First-principles data

Formula	Symmetry	System	Theory	Result
NbWPd<sub>8</sub>	P4/m, no. 83	-	WC	density of states N(E) averaged over approximately E<sub>F</sub> ± 0.2 eV 0.727 states/eV per atom
ZnSe (zinc monoselenide)	P6<sub>3</sub>/mmc, no. 194	-	PBEsol+SOC	density of states N(E) averaged over approximately E<sub>F</sub> ± 0.2 eV 0.160 states/eV per atom; average band velocity magnitude at E<sub>F</sub> 3.267 10⁵ m/s
SrLi2Ni	Cmcm	-	DFT-PBEsol	density of states N(E) averaged over approximately E<sub>F</sub> ± 0.2 eV 0.427 states/eV per atom; Hill-averaged shear modulus G<sub>H</sub> 14.81 GPa; aggregate Young's modulus Y (VRH) 37.53 GPa; VRH Poisson's ratio 0.267; polycrystalline P-wave velocity 3.883 km/s; aggregate shear-wave velocity V<sub>S</sub> 2.188 km/s
Co<sub>2</sub>Cu<sub>5</sub>Al	R-3m, no. 166	-1.5% uniaxial strain along [0001]	DFT-r2SCAN	density of states N(E) averaged over approximately E<sub>F</sub> ± 0.2 eV 0.458 states/eV per atom; spin polarization near E<sub>F</sub> -37.65 %; max. atomic spin moment m<sub>s</sub> 1.921 Bohr magnetons
Nb<sub>2</sub>As<sub>2</sub>P	Cm, no. 8	-	DFT-PBEsol	density of states N(E) averaged over approximately E<sub>F</sub> ± 0.2 eV 0.522 states/eV per atom
NbAl<sub>8</sub>	I4/mmm, no. 139	-	r2SCAN+D3(BJ)	density of states N(E) averaged over approximately E<sub>F</sub> ± 0.2 eV 0.524 states/eV per atom
Ti3Co2Cu	P4/mmm	+2.25% shear strain between [001] and [100]	rMS-RPBEl	density of states N(E) averaged over approximately E<sub>F</sub> ± 0.2 eV 1.182 states/eV per atom
Ti<sub>2</sub>CoZn	P4/mmm, no. 123	-	DFT-r2SCAN	density of states N(E) averaged over approximately E<sub>F</sub> ± 0.2 eV 0.872 states/eV per atom; average band velocity magnitude at E<sub>F</sub> 2.662 10⁵ m/s
La<sub>3</sub>In<sub>4</sub>Ge<sub>2</sub>	C2/m, no. 12	-	DFT-HSE06	density of states N(E) averaged over approximately E<sub>F</sub> ± 0.2 eV 0.302 states/eV per atom; Hill-averaged shear modulus G<sub>H</sub> 38.75 GPa; aggregate Young's modulus Y (VRH) 94.90 GPa; VRH Poisson's ratio 0.225; polycrystalline P-wave velocity 3.997 km/s; aggregate shear-wave velocity V<sub>S</sub> 2.381 km/s
VSiC<sub>2</sub>	R3m, no. 160	-	r2SCAN-L	density of states N(E) averaged over approximately E<sub>F</sub> ± 0.2 eV 0.537 states/eV per atom; average band velocity magnitude at E<sub>F</sub> 2.422 10⁵ m/s
Sr<sub>2</sub>Au<sub>3</sub>AlGa<sub>4</sub>	P-4m2, no. 115	-	rSCAN	density of states N(E) averaged over approximately E<sub>F</sub> ± 0.2 eV 0.398 states/eV per atom
Co<sub>7</sub>Al	Fm-3m, no. 225	-	DFT-r2SCAN	density of states N(E) averaged over approximately E<sub>F</sub> ± 0.2 eV 0.671 states/eV per atom; spin polarization near E<sub>F</sub> -61.85 %; max. atomic spin moment m<sub>s</sub> 1.874 Bohr magnetons